Simulation summary

TiN (100), bare, reaction [C4H9S]* + Mo(cht)(CO)3 → [C4H9S]Mo(cht)(CO)2* + CO (Mo(cht)(CO)3 = tricarbonyl(cycloheptatriene)molybdenum) at a full inhibitor layer of butanethiol (bound by BuSH → C4H9S* + ½ H2; 5.6 per nm²), 1.78 nm² supercell | rev-vdW-DF2//r2SCAN+rVV10 (remark: not checked against measurements; from a constrained structure, not a true saddle; the reference layer relaxed to a lower form) | transition-state energy (relative to the separated reactants): 5.27 eV
amorphous Si3N4 with 4.3 NH2 and 4.3 NH per nm², reaction N-[C3H7Cl2Si]* + HfCp(NMe2)3 → N-Hf(C5H5)(NMe2)2* + [C3H7Cl2Si]NMe2 (HfCp(NMe2)3 = (cyclopentadienyl)tris(dimethylamido)hafnium) at a full inhibitor layer of trichloro(propyl)silane (bound by Si(nPr)Cl3 + H* → SiC3H7Cl2* + HCl; 2.6 per nm²), less one molecule per cell,, 1.16 nm² cell | rev-vdW-DF2//r2SCAN+rVV10 (remark: not checked against measurements; from a constrained structure, not a true saddle; its edge-sharing tetrahedra may be unusually reactive; one patch of a glass that a learned potential made; the slab has a lower form) | transition-state energy (relative to the separated reactants): 3.14 eV | activation barrier (from the adsorbed state): 3.80 eV
amorphous Al2O3 with 7.2 OH per nm², reaction [C2H5O]* + HfCl4 → Cl* + [C2H5O]HfCl3 at a full inhibitor layer of ethanol (bound by EtOH + OH* → C2H5O* + H2O; 5.4 per nm²), 1.11 nm² cell | HSE06-D3(BJ)//r2SCAN+rVV10 (remark: not checked against measurements; from a constrained structure, not a true saddle; one patch of a glass that a learned potential made; the slab has a lower form) | transition-state energy (relative to the separated reactants): -0.54 eV | activation barrier (from the adsorbed state): 0.48 eV
bare Ru(0001), reaction [C2H3O2]* + HfI4 → I* + [C2H3O2]HfI3* at a full inhibitor layer of acetic acid (bound by AcOH → C2H3O2* + ½ H2; 7.6 per nm²), 1.57 nm² cell | optB88-vdW//r2SCAN+rVV10 (remark: not checked against measurements) | transition-state energy (relative to the separated reactants): 1.28 eV | activation barrier (from the adsorbed state): 1.90 eV
clean Mo(110) surface, reaction Ru(EtCp)(NC4H4) → Ru(EtCp)* + NC4H4* (Ru(EtCp)(NC4H4) = (ethylcyclopentadienyl)(pyrrolyl)ruthenium), 1.12 nm² supercell | r2SCAN+rVV10 (remark: this method missed its lab check on barriers; a higher saddle may lie on the way) | transition-state energy (relative to the separated reactants): -4.23 eV
clean Cu(111) surface, reaction Ru(EtCp)2 → C14H17Ru* + H* (by C-H scission; Ru(EtCp)2 = bis(ethylcyclopentadienyl)ruthenium) at a full inhibitor layer of hexanethiol (bound by HexSH → C6H13S* + ½ H2; 6.1 per nm²), less one molecule per cell,, 1.48 nm² supercell | rev-vdW-DF2//r2SCAN+rVV10 (remark: not checked against measurements; a higher saddle may lie on the way; an unconfirmed saddle; the inhibitors move aside, over an unknown barrier) | transition-state energy (relative to the separated reactants): 2.69 eV | activation barrier (from the adsorbed state): 3.23 eV | shift of the transition-state energy by the inhibitor (inhibited less uninhibited surface, each at its best site): 2.35 eV
clean W(110) surface, reaction [S]* + Hf(NEtMe)4 → NEtMe* + [S]Hf(NEtMe)3* (Hf(NEtMe)4 = tetrakis(ethylmethylamido)hafnium) at a full inhibitor layer of butanethiol (bound by BuSH → C4H9* + S* + ½ H2; 2.7 per nm²), 1.48 nm² supercell | optB88-vdW//r2SCAN+rVV10 (remark: not checked against measurements; an unconfirmed saddle) | transition-state energy (relative to the separated reactants): 0.11 eV
a-SiO₂ with an OH site density of 4.1 sites/nm², reaction O-H* + RuO4 → O-RuO3(OH)* at a full inhibitor layer of trimethoxy(phenyl)silane (bound by SiPh(OMe)3 + H* → SiC8H11O2* + CH4O; 2.1 per nm²), 1.45 nm² supercell | r2SCAN+rVV10 (remark: not checked against measurements; one patch of a glass that a learned potential made; the slab has a lower form) | transition-state energy (relative to the separated reactants): 0.84 eV | activation barrier (from the adsorbed state): 1.37 eV | shift of the transition-state energy by the inhibitor (inhibited less uninhibited surface, each at its best site): 0.20 eV | reaction energy (from the separated reactants to the adsorbed products): 0.64 eV
OSG (SiCOH) with two methyl groups per three Si atoms (modeled as Si₂₇C₁₈O₄₅H₅₄), reaction Si-O + HCl → Si-Cl + H-O of one molecule with one Si-O bond, avg. over 3 typical bond sites | r2SCAN+rVV10 (remark: barely checked against measurements; the glass is a bond-switching model; probably about 0.2 eV too low, to judge by coupled cluster on molecules) | transition-state energy (relative to the free gas and the empty glass): 1.26 eV | activation barrier (from the molecule's lowest state beside the bond): 1.66 eV
amorphous Si₂N₂O surface model with NH₂, OH and NH groups at respective areal densities of 1.7, 3.4 and 3.4 nm⁻², reaction Hf(NMe2)4 → HfC8H24N4(H)* (in which the surface's O-H bond parts, with what it took from the surface in brackets; Hf(NMe2)4 = tetrakis(dimethylamido)hafnium), 1.18 nm² supercell | ωB97M-V//r2SCAN+rVV10 (remark: r2SCAN+rVV10 missed its lab check on barriers; from a constrained structure, not a true saddle; its edge-sharing tetrahedra may be unusually reactive; one patch of a glass that a learned potential made; the slab has a lower form) | transition-state energy (relative to the separated reactants): -1.78 eV
amorphous HfO2 with 6.7 OH per nm², reaction O-[C3H9Si]* + Hf(NMe2)4 → O-Hf(NMe2)3* + [C3H9Si]NMe2 (Hf(NMe2)4 = tetrakis(dimethylamido)hafnium) at a full inhibitor layer of hexamethyldisilazane (bound by SiMe3(NHSiMe3) + H* → SiC3H9* + SiC3H11N; 2.5 per nm²), 1.19 nm² cell | HSE06-D3(BJ)//r2SCAN+rVV10 (remark: not checked against measurements; an unconfirmed saddle; one patch of a glass that a learned potential made; other bonds change too) | transition-state energy (relative to the separated reactants): 0.89 eV | activation barrier (from the adsorbed state): 1.81 eV